Q: What does ωB97X-D3(BJ) give for gaseous MgH(NHMe) (name: hydrido(methylamido)magnesium)?
A: The Mg-H distance (center to ligand) is 1.697 Å, the Mg-N distance is 1.894 Å and the H-Mg-N angle is 180 degrees.

Task: estimate the ωB97X-D3(BJ) result for gaseous MgH(tBu) (name: (tert-butyl)hydridomagnesium).
Answer: Mg-H distance (center to ligand) 1.710 Å, Mg-C distance (center to ligand) 2.109 Å and C-Mg-H angle 180 degrees